DFT results

formula & system & method & remark & mean O-Si ICOHP (added O bonded to 2 Si) [eV] & mean O-Si bond order ICOBI (added O bonded to 2 Si) \\
\hline
originally adsorbate-free NiSi(010) (space group setting Pnma, shortest cell edge b) after an uptake of 10.6 O atoms/nm² & 1.13 nm² cell & r2SCAN+rVV10 & a rebuilt layer, which a real surface needn't reach; from a provisional projection; the starting surface has a lower form & -8.45 & 0.74 \\